Calculated properties

Q: What does PET-OMAD-S (machine-learned potential) give for Zn on the Pt site (Zn_Pt) in PtRh2ScB in P2/m, #10 (1/6 substitution)?
A: The ΔE_sub is 1.41 eV.

Q: What does PBEsol give for P on the Ge site (P_Ge) (site 8 of 11) in Ge11Si5 in Cm, #8 (1/33 substitution) (remark: doubtful)?
A: The ΔE_sub is 0.40 eV.

Q: What does SCAN+rVV10 give for Be on the Bi site (Be_Bi) in Bi2O2Te in I4/mmm, #139 (1/10 substitution) (remark: doubtful: it includes the strain energy of another functional's geometry)?
A: The ΔE_sub is -1.41 eV.

Q: What does PET-OMat-S (machine-learned potential) give for P on the Te site (P_Te) (site 1 of 4) in GaIn7Te4Se4 in Pm, #6 (1/8 substitution) (remark: doubtful: it includes the strain energy of another functional's geometry)?
A: The ΔE_sub is 1.06 eV.

Task: estimate the r2SCAN+D3(BJ) result for Te on the W site (Te_W) in tungstenite (WS2) in P6_3/mmc, #194 (1/8 substitution).
Answer: ΔE_sub 6.49 eV

Q: What does MACE-MPA-0 (machine-learned potential) give for V substituting for Al (4-fold site) in rhombohedral Al4C3 in R-3m (1 in 36)?
A: The ΔE_sub is -0.05 eV.

Q: What does HSE06 give for Mn on the Cd site (Mn_Cd) (site 3 of 4) in Hg3Cd4Te7 in R3m, #160 (1/12 substitution)?
A: The ΔE_sub is -0.25 eV.

Task: estimate the HSE06 result for S on the O site (S_O) (site 1 of 9) in Zn3BPO7 in Cm, #8 (1/28 substitution).
Answer: ΔE_sub 3.16 eV